Simulation summary

CoRu7 [#187] | DFT-r2SCAN | average vibrational frequency of the cobalt atoms 206 cm⁻¹ | average vibrational frequency of the ruthenium atoms 193 cm⁻¹
LaZnAsO [#166] | DFT-r2SCAN | average vibrational frequency of the lanthanum atoms 130 cm⁻¹ | average vibrational frequency of the zinc atoms 138 cm⁻¹ | average vibrational frequency of the arsenic atoms 165 cm⁻¹ | average vibrational frequency of the oxygen atoms 329 cm⁻¹
AmI2 [#14] | r²SCAN+rVV10 | average vibrational frequency of the americium atoms 59 cm⁻¹ | average vibrational frequency of the iodine atoms 76 cm⁻¹
HfRuIrGa [#216] | DFT-r2SCAN | mean phonon frequency 160 cm⁻¹ | Debye temperature ΘD based on the mean phonon frequency ⟨ω⟩ 308 K | width of the widest forbidden frequency range between phonon bands 0 cm⁻¹ | vibrational zero-point energy 29.8 meV atom⁻¹ | cv at 298 K 0.175 J g⁻¹ K⁻¹
GaMoO4 [#109] | r²SCAN+U | average vibrational frequency of the gallium atoms 228 cm⁻¹ | average vibrational frequency of the molybdenum atoms 256 cm⁻¹ | average vibrational frequency of the oxygen atoms 470 cm⁻¹
brownmillerite Sr2ScGaO5 | DFT-r2SCAN | average vibrational frequency of the strontium atoms 137 cm⁻¹ | average vibrational frequency of the scandium atoms 297 cm⁻¹ | average vibrational frequency of the gallium atoms 251 cm⁻¹ | average vibrational frequency of the oxygen atoms 393 cm⁻¹
HfP2S6 [#84] | DFT-r2SCAN | average vibrational frequency of the hafnium atoms 105 cm⁻¹ | average vibrational frequency of the phosphorus atoms 413 cm⁻¹ | average vibrational frequency of the sulfur atoms 250 cm⁻¹
FrK2Au3Bi2 [#166] | r²SCAN+rVV10 | average vibrational frequency of the francium atoms 43 cm⁻¹ | average vibrational frequency of the potassium atoms 102 cm⁻¹ | average vibrational frequency of the gold atoms 57 cm⁻¹ | average vibrational frequency of the bismuth atoms 83 cm⁻¹
CuAlTeS [#9] | DFT-r2SCAN | average vibrational frequency of the copper atoms 116 cm⁻¹ | average vibrational frequency of the aluminum atoms 298 cm⁻¹ | average vibrational frequency of the tellurium atoms 121 cm⁻¹ | average vibrational frequency of the sulfur atoms 266 cm⁻¹
rankinite (Ca3Si2O7) | DFT-r2SCAN | average vibrational frequency of the calcium atoms 217 cm⁻¹ | average vibrational frequency of the silicon atoms 594 cm⁻¹ | average vibrational frequency of the oxygen atoms 472 cm⁻¹
double perovskite NaSm2IrO6 | DFT-r2SCAN | average vibrational frequency of the sodium atoms 270 cm⁻¹ | average vibrational frequency of the samarium atoms 125 cm⁻¹ | average vibrational frequency of the iridium atoms 196 cm⁻¹ | average vibrational frequency of the oxygen atoms 417 cm⁻¹
NaSmCoWO6 [#4] | r²SCAN+U | average vibrational frequency of the sodium atoms 180 cm⁻¹ | average vibrational frequency of the samarium atoms 139 cm⁻¹ | average vibrational frequency of the cobalt atoms 207 cm⁻¹ | average vibrational frequency of the tungsten atoms 196 cm⁻¹ | average vibrational frequency of the oxygen atoms 437 cm⁻¹
Bi12NiO20 [#5] | r²SCAN+U | mean phonon frequency 256 cm⁻¹ | Debye temperature ΘD based on the mean phonon frequency ⟨ω⟩ 491 K | width of the widest forbidden frequency range between phonon bands 47 cm⁻¹ | vibrational zero-point energy 47.6 meV atom⁻¹ | cv at 298 K 0.242 J g⁻¹ K⁻¹
SmCu3Fe4O12 [Im-3] | r²SCAN+U | average vibrational frequency of the samarium atoms 116 cm⁻¹ | average vibrational frequency of the copper atoms 270 cm⁻¹ | average vibrational frequency of the iron atoms 251 cm⁻¹ | average vibrational frequency of the oxygen atoms 444 cm⁻¹
Ag6PtF12 [#148] | DFT-r2SCAN | average vibrational frequency of the silver atoms 101 cm⁻¹ | average vibrational frequency of the platinum atoms 186 cm⁻¹ | average vibrational frequency of the fluorine atoms 245 cm⁻¹
AgCrTeF2 [P4/mmm] | DFT-r2SCAN | mean phonon frequency 193 cm⁻¹ | Debye temperature ΘD based on the mean phonon frequency ⟨ω⟩ 370 K | width of the widest forbidden frequency range between phonon bands 84 cm⁻¹ | vibrational zero-point energy 35.9 meV atom⁻¹ | cv at 298 K 0.348 J g⁻¹ K⁻¹
SrBi2O6 [P63/mcm] | DFT-r2SCAN | average vibrational frequency of the strontium atoms 120 cm⁻¹ | average vibrational frequency of the bismuth atoms 153 cm⁻¹ | average vibrational frequency of the oxygen atoms 400 cm⁻¹
SrLu2O4 [#63] | DFT-r2SCAN | average vibrational frequency of the strontium atoms 149 cm⁻¹ | average vibrational frequency of the lutetium atoms 138 cm⁻¹ | average vibrational frequency of the oxygen atoms 391 cm⁻¹
LaCu3O4 [#223] | DFT-r2SCAN | average vibrational frequency of the lanthanum atoms 142 cm⁻¹ | average vibrational frequency of the copper atoms 177 cm⁻¹ | average vibrational frequency of the oxygen atoms 350 cm⁻¹
Nd2Sn2O7 [#227] | DFT-r2SCAN | average vibrational frequency of the neodymium atoms 133 cm⁻¹ | average vibrational frequency of the tin atoms 215 cm⁻¹ | average vibrational frequency of the oxygen atoms 428 cm⁻¹
LaTeO4F [#12] | DFT-r2SCAN | average vibrational frequency of the lanthanum atoms 136 cm⁻¹ | average vibrational frequency of the tellurium atoms 232 cm⁻¹ | average vibrational frequency of the oxygen atoms 395 cm⁻¹ | average vibrational frequency of the fluorine atoms 237 cm⁻¹
CsCdP3O9 [#62] | DFT-r2SCAN | average vibrational frequency of the cesium atoms 62 cm⁻¹ | average vibrational frequency of the cadmium atoms 128 cm⁻¹ | average vibrational frequency of the phosphorus atoms 632 cm⁻¹ | average vibrational frequency of the oxygen atoms 512 cm⁻¹
Cu2HgGeTe2S2 [#42] | DFT-r2SCAN | average vibrational frequency of the copper atoms 112 cm⁻¹ | average vibrational frequency of the mercury atoms 54 cm⁻¹ | average vibrational frequency of the germanium atoms 184 cm⁻¹ | average vibrational frequency of the tellurium atoms 120 cm⁻¹ | average vibrational frequency of the sulfur atoms 233 cm⁻¹
In2BiSb [#122] | r²SCAN+rVV10 | average vibrational frequency of the indium atoms 110 cm⁻¹ | average vibrational frequency of the bismuth atoms 84 cm⁻¹ | average vibrational frequency of the antimony atoms 118 cm⁻¹
La2SnS5 [Pbam] | DFT-r2SCAN | average vibrational frequency of the lanthanum atoms 108 cm⁻¹ | average vibrational frequency of the tin atoms 128 cm⁻¹ | average vibrational frequency of the sulfur atoms 221 cm⁻¹
Bi2Ge3Te6 [R3m] | r²SCAN+rVV10 | mean phonon frequency 95 cm⁻¹ | Debye temperature ΘD based on the mean phonon frequency ⟨ω⟩ 183 K | width of the widest forbidden frequency range between phonon bands 0 cm⁻¹ | vibrational zero-point energy 17.7 meV atom⁻¹ | cv at 298 K 0.192 J g⁻¹ K⁻¹
Ba3MgPt2O9 [#194] | DFT-r2SCAN | mean phonon frequency 296 cm⁻¹ | Debye temperature ΘD based on the mean phonon frequency ⟨ω⟩ 568 K | width of the widest forbidden frequency range between phonon bands 65 cm⁻¹ | vibrational zero-point energy 55.1 meV atom⁻¹ | cv at 298 K 0.315 J g⁻¹ K⁻¹
Cr3Rh [Pm-3n] | DFT-r2SCAN | average vibrational frequency of the chromium atoms 199 cm⁻¹ | average vibrational frequency of the rhodium atoms 153 cm⁻¹
PbCl2-type BaBrCl | r²SCAN+rVV10 | average vibrational frequency of the barium atoms 82 cm⁻¹ | average vibrational frequency of the bromine atoms 102 cm⁻¹ | average vibrational frequency of the chlorine atoms 126 cm⁻¹
alpha-Hg3S2Cl2 [#199] | r²SCAN+rVV10 | average vibrational frequency of the mercury atoms 69 cm⁻¹ | average vibrational frequency of the sulfur atoms 266 cm⁻¹ | average vibrational frequency of the chlorine atoms 126 cm⁻¹
BaLaBS4 [#11] | DFT-r2SCAN | average vibrational frequency of the barium atoms 80 cm⁻¹ | average vibrational frequency of the lanthanum atoms 106 cm⁻¹ | average vibrational frequency of the boron atoms 549 cm⁻¹ | average vibrational frequency of the sulfur atoms 234 cm⁻¹
kesterite Ag2ZnSnTe4 | r²SCAN+rVV10 | average vibrational frequency of the silver atoms 80 cm⁻¹ | average vibrational frequency of the zinc atoms 136 cm⁻¹ | average vibrational frequency of the tin atoms 129 cm⁻¹ | average vibrational frequency of the tellurium atoms 109 cm⁻¹